Calculated properties

Formula & Symmetry & System & measured & Method & Remark & ΔE$_f$ [eV per atom] \\
\hline
RuSnSr$_2$O$_6$ & I4/m & - & - & DFT (PBE) & - & -1.9 \\
Al$_3$Ru$_2$ & I4/mmm & - & - & RPBE & doubtful: it includes the strain energy of another functional's geometry & -0.7 \\
NiPtGe & Pm & - & - & SevenNet-0 (machine-learned potential) & - & -0.4 \\
rhombohedral perovskite LAO & - & - & formation enthalpy -3588 kJ/mol for La2Al2O6 (298 K) & DFT (r2SCAN) & - & -3.7 \\
ordered SnS$_{1.25}$Se$_{0.75}$ & P3m1 & - & - & DFT-LDA & doubtful: it includes the strain energy of another functional's geometry & -0.5 \\
InCu$_2$LaBa$_2$O$_7$ & Pmm2 & - & - & MACE-MPA-0 (machine-learned potential) & - & -2.1 \\
bismuth chromite (BiCrO$_3$) & P4mm & - & - & TPSS & not the ground state; doubtful: it includes the strain energy of another functional's geometry & -1.6 \\
CoNiSi4 & R-3m & - & - & PET-OMat-S (machine-learned potential) & - & -0.4 \\
Cd5S3Se2 & R3m & - & - & DFT (r2SCAN) & doubtful: it includes the strain energy of another functional's geometry & -0.8 \\
ordered AlSb$_{0.25}$As$_{0.75}$ & P$\bar{4}$3m & - & - & DFT (PBEsol) & - & -0.3 \\
Bi$_2$In$_2$ScAs & P$\bar{6}$m2 & - & - & DFT-LDA & - & -0.2 \\
CoSi & Fm-3m & - & CoSi (cubic, P213): formation enthalpy -100.5 kJ/mol & DFT (r2SCAN) & - & 0.3 \\
Pb$_6$C$_5$Ge & Cm & - & - & PET-OMat-S (machine-learned potential) & - & 1.3 \\
Cd$_3$Mn & P4/mmm & - & - & PET-OMat-S (machine-learned potential) & doubtful: it relaxed to a cell whose proportions differ from the given one's by over 8% & 0.2 \\
Ag$_3$Ca$_3$AsP$_2$ & P$\bar{6}$2m & P-62m order with 44% unlike pairs & - & rVV10 & doubtful: it includes the strain energy of another functional's geometry & -0.8 \\
CdHg2ZnTe4 & Pmm2 & - & - & DFT (r2SCAN) & - & -0.4 \\